Simulation summary

The reaction O-H* + Ru(EtCp)2 → O-Ru(EtCp)* + EtCpH (Ru(EtCp)2 = bis(ethylcyclopentadienyl)ruthenium) at a full inhibitor layer of methanesulfonic acid (bound by MeSO3H + OH* → CH3SO3* + H2O; 3.4 per nm²) on OH-terminated amorphous SiO2 (4.1 OH nm⁻²) (lateral cell area 1.45 nm², under 10 Pa of gas) was studied in transition-state theory on HSE06-D3(BJ)//r²SCAN+rVV10 (remark: not checked against measurements; a spectator ligand has slipped on or left its metal; one patch of a glass that a learned potential made; the slab has a lower form; with estimated vibrations), where its E_a(from adsorbed state, 250 °C) in the Arrhenius rate law equals 4.00 eV, its lg(k/s⁻¹) for the reaction starting from the adsorbed state, 250 °C equals -27.5 and its base-10 logarithm of the reactive sticking coefficient, 250 °C equals -39.1.